DFT results

SiCO4 (Cmmm), at 5 GPa by r2SCAN+rVV10 → calculated Eg^dir 2.501 eV
AlAg (P-6m2), +1.6% isotropic strain within the (0001) plane by EAM (force field) (remark: doubtful: it relaxed to a cell whose proportions differ from the given one's by over 8%; without LO-TO splitting) → maximum zone-center phonon frequency (no LO-TO splitting) 243 cm⁻¹
Cd2SeTe (P-4m2) by HSE06 → calculated band gap 1.3 eV
PdIrMn3Mo3 (Pm) by PBEsol (remark: doubtful: it includes the strain energy of another functional's geometry) → heat of formation 0.0 eV atom⁻¹
Ti2WVO8 (Pmmm) by SevenNet-l3i5 (machine-learned potential) (remark: doubtful: it relaxed to a cell whose proportions differ from the given one's by over 8%) → Hill-averaged shear modulus GH 71.87 GPa, E_VRH 194.6 GPa, ν_VRH 0.354, longitudinal wave speed cL in a polycrystal 7.451 km s⁻¹, aggregate shear-wave velocity VS 3.543 km s⁻¹, Debye temperature from elastic constants 532.2 K
Cr4Dy9P (P63/mmc) by PBE → lattice parameter along the a axis 9.006 Å, c 9.563 Å
MoNbN2 (R-3m) by rev-vdW-DF2 → electronic density of states near the Fermi level (within about 0.2 eV) 0.683 states/eV per atom, mean Fermi speed 5.299 10⁵ m/s
cubic WO3, -1% isotropic strain within the (110) plane by HSE06@PBE → calculated band gap 2.1 eV; vs observed: unstrained WO3 (phase not stated): band gap = 2.8 eV (indirect, approximate)
Al2Ga2SbAs3 (Amm2) by PBEsol → calculated band gap 0.3 eV
YSc2N3 (P-3m1) by PBEsol → electronic density of states near the Fermi level (within about 0.2 eV) 0.029 states/eV per atom
Ga2SbBr (Cm) by r2SCAN+D3(BJ) → calculated Eg^dir 0.970 eV
GaInSbAs (R3m) by PBE → electronic density of states near the Fermi level (within about 0.2 eV) 0.057 states/eV per atom
TiHfSr2O6 (Amm2), +1% isotropic strain within the (001) plane by PBEsol (remark: doubtful) → hole effective mass mh* harmonically averaged over directions 1.345 m₀
Sn2MgO3, atomically thin sheet, uniaxial Δa/a0 = +4%, with a the shortest lattice vector by LDA → ionization energy 5.1 eV
HfTe2 (P-3m1) by rev-vdW-DF2 (remark: without LO-TO splitting) → maximum zone-center phonon frequency (no LO-TO splitting) 178 cm⁻¹
VHfO4 (P4/mmm) by PBE → electronic density of states near the Fermi level (within about 0.2 eV) 0.288 states/eV per atom, spin polarisation of the electronic states near the Fermi level 100 %, maximum local spin moment 1.241 μ_B
InAlN2 (P3m1), +0.5% biaxial strain in the (0001) plane by r2SCAN+D3(BJ) → cell volume per atom 13 A^3/atom
TiGe2O6 (C222) by HSE06 → calculated band gap 5.9 eV
CsCl-type FeRh by PBE → total magnetic moment per atom 2.1 μ_B/atom; vs observed: saturation moment per atom = 1.85 μB (CsCl-type, polycrystal, 52.0 at.% Rh; high-temperature ferromagnetic phase, extrapolated to 0 K, magnetization)
Lu12Ni2Sn3 (I4/mmm) by PBE → lattice parameter along the a axis 9.403 Å, c 9.825 Å
ZnSiO3 (C2/m), uniaxial strain ∥ [010]: +3% by HSE06@PBE → calculated Eg^dir 4.543 eV
rhombohedral BaTiO3 (R3m), -1.6% biaxial strain in the (0001) plane by LDA → calculated band gap 1.9 eV; vs observed: BaTiO3 (P4mm): band gap = 3.1 eV (undoped, approximate)
VTiGe2 (Pmmm) by PBE → cell volume per atom 15 A^3/atom
ScB3N4 (R3m), at 3 GPa by PBE → calculated Eg^dir 2.249 eV